Calculations on Mg on Si's site in beta-Si3N4 (P63/m) (net spin 2 μB at charge 0 and 1 μB at charge -1) with HISS yield a mass-weighted displacement ΔQ between the charge states (0/-1) of 1.14 amu^½ Å and a largest displacement of an atom between the charge states (0/-1) of 0.10 Å.
With r²SCAN, we obtain for L12 Al3Zr(111) roughened by 0.5 monolayer of its own atoms on random lattice sites (mean of 2 samples, 116 Å² surface cell) (remark: not checked against measurements; a wider cell would probably scatter more) a fraction of reflected electrons that keep their in-plane wavevector of 0.56 and a fraction of electrons reflected into another band of 0.22.
Calculations on a Si interstitial defect (Si$_{i}$) in β-Ga$_2$O$_3$ (in the growth that favours it most, with chemical potentials relative to the elements of -2.33 eV for Si) with r2SCAN with HSE06 band edges + a hydrogenic model with r2SCAN's band mass (remark: a lower state may be missing; not checked against measurements) yield a formation energy with Fermi level at valence band top (charge +1) of 2.73 eV and a formation energy with Fermi level at valence band top (charge 0) of 6.89 eV.
With r2SCAN + Landauer transport, we obtain for an interstitial N atom at the (310) boundary of a Σ5 [001] symmetric tilt bicrystal of CsCl-type RuAl (3.55 solute atoms per nm²) (remark: this method missed its lab check on pure metals' clean boundaries; may not be converged) a specific resistance added to the clean boundary's of 0.71 fΩ m², a specific resistance of 3.10 fΩ m², a mean electron reflection probability of 80.2 % and a Landauer conductance per area of 0.2589 ×10¹⁵ S/m².